compound, system, functional, remark, result
bare ruthenium(0001), "reaction Ru(acac)2(CO)2 → Ru(acac)2(CO)* + CO* (Ru(acac)2(CO)2 = bis(acetylacetonato)dicarbonylruthenium), 1.57 nm² surface unit cell", RPBE//r2SCAN+rVV10, not checked against measurements, "reaction energy (from the separated reactants to the adsorbed products, with the surface annealed) 0.06 eV"
Mo(CO)₆(a) → Mo(CO)₅(a) + CO(a) on the molybdenum (321) surface, -, rev-vdW-DF2, this method puts whole depositions too far uphill, reaction energy (each species adsorbed separately) -1.11 eV